According to DFT-r2SCAN, LaPt2Si2 (space group P4/nmm, tetragonal) has a cell volume per atom of 18.3 Å^3/atom.

At the DFT-r2SCAN level, YRhIn5 (space group P4/mmm, tetragonal) shows a cell volume per atom of 22.8 Å^3/atom.